Ni2GeSi in P21/m was studied in r²SCAN, where its ΔEf equals -0.4 eV per atom.